First-principles data

With BEEF-vdW, on RPBE's structures, we obtain for the Zr3CAs(130) surface [Cmcm] an adsorption energy of H by BEEF-vdW of -1.36 eV. Calculations on the Cu2SiSe3(100) surface [Imm2] with BEEF-vdW, on RPBE's structures yield an adsorption energy of H by BEEF-vdW of -0.35 eV. With BEEF-vdW, on RPBE's structures, we obtain for the SrAuGa6(100) surface [P4/mmm] (remark: relaxed again to a volume 8% larger than its try's) an adsorption energy of H by BEEF-vdW of -0.09 eV, an adsorption energy of O by BEEF-vdW of -1.23 eV and an adsorption energy of H less that of O by BEEF-vdW of 1.14 eV. With BEEF-vdW, on RPBE's structures, we obtain for the NiAuIn2(10-10) surface [P-3m1] an adsorption energy of H by BEEF-vdW of 0.01 eV, an adsorption energy of O by BEEF-vdW of 0.77 eV and an adsorption energy of H less that of O by BEEF-vdW of -0.76 eV. Calculations on the (111) surface of Rh3Sn7 [Im-3m] (slab: large) with BEEF-vdW, on RPBE's structures yield an adsorption energy of H by BEEF-vdW of 0.22 eV, an adsorption energy of CO by BEEF-vdW of -1.25 eV and an adsorption energy of H less that of CO by BEEF-vdW of 1.48 eV. With BEEF-vdW, on RPBE's structures, we obtain for the DyRhBi(11-21) surface [P-62m] an adsorption energy of H by BEEF-vdW of -0.45 eV, an adsorption energy of OOH by BEEF-vdW of 1.97 eV and an adsorption energy of H less that of OOH by BEEF-vdW of -2.42 eV. With BEEF-vdW, on RPBE's structures, we obtain for the Li3Pd13(111) surface [Amm2] an adsorption energy of H by BEEF-vdW of -0.39 eV, an adsorption energy of S by BEEF-vdW of -1.57 eV and an adsorption energy of H less that of S by BEEF-vdW of 1.18 eV. Calculations on the Co4Ga3Ge(001) surface [P4/mmm] with BEEF-vdW, on RPBE's structures yield an adsorption energy of H by BEEF-vdW of 0.21 eV, an adsorption energy of CO by BEEF-vdW of -0.43 eV and an adsorption energy of H less that of CO by BEEF-vdW of 0.64 eV. With BEEF-vdW, on RPBE's structures, we obtain for the Zr2CuSb3(001) surface [P-4m2] an adsorption energy of H by BEEF-vdW of -0.05 eV. Calculations on the (011) surface of NaBa3O [Amm2] with BEEF-vdW, on RPBE's structures yield an adsorption energy of H by BEEF-vdW of -0.73 eV. With BEEF-vdW, on RPBE's structures, we obtain for the Sc3Pd4In(110) surface [Im-3m] (slab: large) an adsorption energy of H by BEEF-vdW of -0.47 eV, an adsorption energy of O by BEEF-vdW of -2.56 eV and an adsorption energy of H less that of O by BEEF-vdW of 2.09 eV. With BEEF-vdW, on RPBE's structures, we obtain for the ScZr2Si2(310) surface [P4/mbm] an adsorption energy of H by BEEF-vdW of -1.11 eV. With BEEF-vdW, on RPBE's structures, we obtain for the Hf2TaSi2(001) surface [P4/mbm] (slab: large) an adsorption energy of H by BEEF-vdW of -1.02 eV. Calculations on the Au4In3Sb(111) surface [Pmm2] with BEEF-vdW, on RPBE's structures yield an adsorption energy of H by BEEF-vdW of 0.57 eV, an adsorption energy of CO by BEEF-vdW of -0.06 eV and an adsorption energy of H less that of CO by BEEF-vdW of 0.63 eV. Calculations on the SrCu9Si4(001) surface [I4/mcm] (slab: large) with BEEF-vdW, on RPBE's structures yield an adsorption energy of H by BEEF-vdW of -0.02 eV, an adsorption energy of S by BEEF-vdW of -1.50 eV and an adsorption energy of H less that of S by BEEF-vdW of 1.49 eV. Calculations on the bcc Au(211) surface with BEEF-vdW, on RPBE's structures yield an adsorption energy of H by BEEF-vdW of 0.57 eV, an adsorption energy of OOH by BEEF-vdW of 4.12 eV and an adsorption energy of H less that of OOH by BEEF-vdW of -3.55 eV.